DFT results

Formula	Space group	Functional	Remark	Magnetic moment [μB/atom]
V(OH)F	Pmn21	r²SCAN	-	0.00
Ga1 N3 Zn1 Zr1	R3m	r²SCAN+rVV10	-	0.00
N1 O3	Cmme	r²SCAN+D4	-	0.00
CdMoBr6	P312	r²SCAN+rVV10	-	0.25
I2 Pt1 Rh1 Te2	C2/m	r²SCAN+rVV10	-	0.00
Pr1 Sb1 Te1	Pnma	GGA-PBE	4f moments left out	0.00
Ba1 Te2 Tl2	R-3m	r²SCAN+rVV10	-	0.00
Ba1 Bi1 Pb2	P4/mmm	r²SCAN	-	0.00